Simulation summary

Q: What does PBE give for the (11-20) surface plane of InGaAlP3 in P3m1, No. 156 (4.0 Å thick)?
A: The E_vac − E_VBM is 5.7 eV.